- O vacancy decorated with H and F near the interface of amorphous HfO2 on amorphous SiO2, 1.2 Å into the amorphous HfO2 from interface 1: HSE06 hybrid DFT (remark: one site in one model; shallow levels aren't counted) thermodynamically stable charge state with EF at the valence band maximum of amorphous HfO2 2 e, most stable charge state when EF lies at the CBM of a-HfO2 0.00 e